Calculated properties

At the HSE06 level, Ru_Ga in delafossite CuGaO2 (25% Ru) shows a unit-cell edge length a of 3.028 Å, a c of 17.08 Å, an average distance from the impurity site to the 6 nearest atoms of 2.052 Å and a volumetric strain based on volume per atom of 2.399 %.
At the N12 level, the (10-10) face of MgAgCl3 in P-31m, no. 162 (5.7 Å film) shows an E_vac − E_VBM of 7.2 eV.